WTa2Ge2Si4 (space group C2) was studied in DFT-LDA, where its computed band gap equals 0.00 eV.